First-principles data

Within r²SCAN+rVV10, the reaction O-H* + Ru(EtCp)2 → O-Ru(EtCp)* + EtCpH (Ru(EtCp)2 = bis(ethylcyclopentadienyl)ruthenium) at a full inhibitor layer of (dimethylamino)trimethylsilane (bound by SiMe3(NMe2) + H* → SiC3H9* + C2H7N; 2.0 per nm²), less one molecule per cell, on β-phase Si3N4(0001) covered by 6.0 OH and 6.0 NH per nm² (surface cell area 1.50 nm²) (remark: not checked against measurements; the slab has a lower form) is found to have a ΔE, separated reactants → adsorbed products of 0.08 eV and a reaction energy from the separated reactants to the separated products of 1.80 eV.
Within ωB97M-V//r²SCAN+rVV10, the reaction [C4H10O3P]* + Ru(tmm)(CO)3 → [C4H10O3P]Ru(tmm)(CO)2* + CO (Ru(tmm)(CO)3 = tricarbonyl(trimethylenemethane)ruthenium) at a full inhibitor layer of butylphosphonic acid (bound by BuPO3H2 + OH* → PC4H10O3* + H2O; 3.3 per nm²), less one molecule per cell, on a-HfO2 (6.7 OH/nm²) (surface cell area 1.19 nm²) (remark: not checked against measurements; one patch of a glass that a learned potential made; the separated products may be too high) is found to have a reaction energy from the separated reactants to the separated products of 0.47 eV.
The reaction Mo(PhEt)(PhEt·H)* + H2 → Mo(PhEt·H)(H2)* + PhEt (with the co-reactant's H-H bond parted) on amorphous SiO2 with 4.1 OH per nm², carrying the product of O-H* + Mo(PhEt)2 → O-Mo(PhEt)(PhEt·H)* (surface cell area 1.45 nm²) was studied in optB88-vdW//r²SCAN+rVV10 (remark: not checked against measurements; a structure isn't fully relaxed; one patch of a glass that a learned potential made; the precursor's own reaction is doubtful; the slab has a lower form), where its reaction energy from the separated reactants to the separated products equals 2.51 eV.
Within RPBE//rev-vdW-DF2, the reaction TaCl* → Ta* + Cl* on N-terminated ε-TaN(10-11) (remark: this method puts whole depositions too far uphill) is found to have a reaction energy with each species adsorbed separately of 0.77 eV.
The reaction BuNH2 → C4H10N* + H* (by N-H scission; BuNH2 = butylamine) on pristine Ru(0001) (surface cell area 1.01 nm²) was studied in RPBE//r²SCAN+rVV10 (remark: not checked against measurements), where its ΔE, separated reactants → adsorbed products equals -0.34 eV.
Within rev-vdW-DF2, the reaction MoO2Cl2* + H* → MoO2Cl* + HCl* on Si-terminated Mo3Si(110) (remark: this method puts whole depositions too far uphill) is found to have a reaction energy with each species adsorbed separately of 0.74 eV.
Within PBE0-D3(BJ) on r²SCAN+rVV10 geometries, the reaction Al-O + H2O → Al-OH + H-O of one molecule with one Al-O bond in amorphous MgAl2O4 (mean over 3 typical bonds) (remark: the same calculation in r2SCAN+rVV10 missed its lab check on reaction energies; a learned potential made the glass; the search is unsure in glasses with a metal; many such bonds gave no path; at some sites the attacked bond doesn't fully break; at some sites it includes a lasting rearrangement of the glass) is found to have a net reaction energy E_rxn (reference: molecule in vacuum and empty glass matrix, negative values favorable) of 0.30 eV.
Within rev-vdW-DF2, the elementary step CH2* + O* → CH* + OH* on Ir(111) (remark: not checked against measurements) is found to have a reaction energy with each species adsorbed separately of -0.49 eV.
the cyclo[CH(SiCl2)CHCHCHCH](a) → Cp(a) + SiCl2(a) step on a TaSi2(10-12) slab with Si termination was studied in rev-vdW-DF2 (remark: not checked against measurements), where its reaction energy with each species adsorbed separately equals 0.51 eV.
Within HSE06-D3(BJ)//r²SCAN+rVV10, the reaction Ge2H6 → GeH2* + H* + GeH3* (in which further bonds part too) on bare Si0.5Ge0.5(100) in the p(2×2) buckled-dimer reconstruction (surface cell area 1.22 nm²) (remark: not checked against measurements; one random arrangement of the alloy; other bonds change too) is found to have a ΔE, separated reactants → adsorbed products of -2.36 eV.
Within optB88-vdW//r²SCAN+rVV10, the reaction Si-H* + EtOH → Si-OEt* + H2 (EtOH = ethanol) on H/Si(100)-(2×1) at one H per dimer atom (surface cell area 1.18 nm²) (remark: not checked against measurements) is found to have a ΔE, separated reactants → adsorbed products of -1.00 eV, a reaction energy from the separated reactants to the separated products of -0.92 eV and a by-product desorption energy of 0.08 eV.
the reaction SiFCH3* → CH3* + SiF* on Si-terminated IrSi(011) (axes b < a < c) was studied in optB88-vdW//rev-vdW-DF2 (remark: not checked against measurements), where its reaction energy with each species adsorbed separately equals 0.18 eV.
Within r²SCAN+rVV10//rev-vdW-DF2, CF2* → CF* + F* on Cu(111) (remark: not checked against measurements) is found to have a reaction energy with each species adsorbed separately of -0.57 eV.
Within optB88-vdW//r²SCAN+rVV10, the reaction [C2H5O]* + Mo(PhEt)2 → [C2H5O]Mo(PhEt)* + PhEt (Mo(PhEt)2 = bis(ethylbenzene)molybdenum) at a full inhibitor layer of ethanol (bound by EtOH → C2H5O* + ½ H2; 6.7 per nm²), less one molecule per cell, on bare TiN(100) (1.78 nm² cell) (remark: not checked against measurements) is found to have a ΔE, separated reactants → adsorbed products of 0.87 eV.
Within RPBE//r²SCAN+rVV10, the reaction H2(g) + Cl* → H* + HCl(g) (exchange with a surface group; the two bonds swap partners) at a surface C atom at a step's edge on otherwise H-covered 4H-SiC(0001) with bilayer steps (a neighbouring C bears H, 2.62 nm² cell) (remark: not checked against measurements; other bonds change too) is found to have a reaction energy from separated reactants to separated products of -1.49 eV, a reaction energy to the adsorbed product state, referenced to the separated reactants, before desorption of -1.45 eV and a product desorption energy of -0.04 eV.
Within HSE06-D3(BJ)//r²SCAN+rVV10, the reaction SiMe3(NMe2) → SiMe3* + NMe2* (with further changes of bonds; SiMe3(NMe2) = (dimethylamino)trimethylsilane) on Cu2O(100) with 5.6 bridging OH per nm² (a model of copper's native oxide) (1.43 nm² cell) (remark: not checked against measurements; other bonds change too) is found to have a ΔE, separated reactants → adsorbed products of -1.38 eV.
Within rev-vdW-DF2, the reaction CH2C* → CHC* + H* on Si-terminated hexagonal MoSi2(10-11) (remark: not checked against measurements) is found to have a reaction energy with each species adsorbed separately of -0.06 eV.
the reaction Mo((CH3)3CN)2Cl2* + B* → Mo((CH3)3CN)2Cl* + BCl* on Mo(110) was studied in optB88-vdW//rev-vdW-DF2 (remark: this method puts whole depositions too far uphill), where its reaction energy with each species adsorbed separately equals 0.59 eV.
Within HSE06-D3(BJ)//r²SCAN+rVV10, the reaction NH3(g) → NH2* + H* (dissociative adsorption; NH2 goes to the Ga atom and H to the N atom) at two bonded surface atoms (bare Ga and bare N) on bare GaN(10-10) (1.32 nm² supercell) (remark: not checked against measurements; a state may be no true minimum) is found to have a product energy referenced to the separated reactants of -2.01 eV.
the elementary step SiHI2* → SiI2* + H* on the Ru/Si-terminated (110) surface of RuSi in the CsCl structure type was studied in rev-vdW-DF2 (remark: not checked against measurements), where its reaction energy with each species adsorbed separately equals 0.46 eV.
Within r²SCAN+rVV10//rev-vdW-DF2, the reaction C2H5* + O* → CH3CH* + OH* on Co(0001) (remark: not checked against measurements) is found to have a reaction energy with each species adsorbed separately of 0.25 eV.
MoO2(NH2)Cl* → MoO2(NH)Cl* + H* on the Mo/N-terminated β-Mo2N(001) surface was studied in RPBE//rev-vdW-DF2 (remark: this method puts whole depositions too far uphill; the program warned about an electronic state), where its reaction energy with each species adsorbed separately equals 0.57 eV.
Within HSE06-D3(BJ)//r²SCAN+rVV10, the reaction OH* + aniline → NHPh* + H2O on a-InGaZnO4 (6.9 OH/nm²) (surface cell area 1.16 nm²) (remark: not checked against measurements; one patch of a glass that a learned potential made; the slab has a lower form) is found to have a ΔE, separated reactants → adsorbed products of -0.81 eV.
The reaction Cl* + H* → HCl(g) (recombinative desorption) at neighbouring atoms of two dimers in one row (Si-Cl and Sn-H) on otherwise H-covered Si(001) with a (2×1) reconstruction (2.36 nm² supercell) was studied in rev-vdW-DF2//r²SCAN+rVV10 (remark: not checked against measurements), where its ΔE to the non-interacting products (reaction energy) equals 2.21 eV, its reaction energy with products still adsorbed equals 1.89 eV and its product desorption energy equals 0.32 eV.
Within rev-vdW-DF2, the reaction N2H4* + Cl* → NH2NH* + HCl* on Ni(111) (remark: not checked against measurements) is found to have a reaction energy with each species adsorbed separately of 1.18 eV.
Within rev-vdW-DF2, the reaction Rh(acac)(cod)* + O* → Rh(CH3C(O)CHC(CH2)O)(cod)* + OH* on Rh(111) (acac: acetylacetonate, cod: 1,5-cyclooctadiene) (remark: this method puts whole depositions too far uphill) is found to have a reaction energy with each species adsorbed separately of -0.01 eV.
AlBr3* → AlBr2* + Br* on the Al-terminated Al3Ti(110) surface was studied in RPBE//rev-vdW-DF2 (remark: this method puts whole depositions too far uphill), where its reaction energy with each species adsorbed separately equals -0.01 eV.
Al(acac)I2* → AlI2* + acac* on the Al/Co-terminated CoAl(110) surface (acac: acetylacetonate) was studied in RPBE//rev-vdW-DF2 (remark: this method puts whole depositions too far uphill; an adsorbate has partly split; a bond is so stretched that an adsorbate may be little more than its pieces), where its reaction energy with each species adsorbed separately equals 1.56 eV.
Within rev-vdW-DF2, the reaction ring-C6* → chain-C6* on Si-terminated MnP-type RhSi(011) (axes b < a < c) (chain-C6: a chain of bare carbon atoms, ring-C6: a ring of bare carbon atoms) (remark: not checked against measurements) is found to have a reaction energy with each species adsorbed separately of -0.59 eV.
Within optB88-vdW//rev-vdW-DF2, H transfer from adsorbed COH to the Ni/Si-terminated NiSi(010) surface (unit cell with b < a < c) to give CO* and H* (remark: not checked against measurements) is found to have a reaction energy with each species adsorbed separately of -0.78 eV.
The reaction Si-C + H2O → Si-OH + H-C of one molecule with one Si-C bond in amorphous SiBCN with 8% H (modelled as Si28B24N54C8H10) (at one 1.9 Å bond picked as typical, with the attacked Si bonded to 2 N and 2 C, and the leaving C to 2 B and 2 Si at angles of 95°, 115° and 130° to the bond) was studied in PBE0-D3(BJ) on r²SCAN+rVV10 geometries (remark: the same calculation in r2SCAN+rVV10 missed its lab check on reaction energies; the glass is a bond-switching model; other bonds change too; this glass's gap and easiest reactions may be those of defects; the attacked bond doesn't fully break), where its net reaction energy E_rxn (reference: molecule in vacuum and empty glass matrix, negative values favorable) equals 1.61 eV.
Within r²SCAN+rVV10, the reaction [C3H7O]* + MoO2Cl2 → Cl* + [C3H7O]MoO2Cl at a full inhibitor layer of isopropanol (bound by iPrOH + OH* → C3H7O* + H2O; 3.6 per nm²), less one molecule per cell, on a-Al2O3 (7.2 OH/nm²) (surface cell area 1.11 nm²) (remark: not checked against measurements; one patch of a glass that a learned potential made; the slab has a lower form) is found to have a ΔE, separated reactants → adsorbed products of -0.84 eV and a reaction energy from the separated reactants to the separated products of -0.14 eV.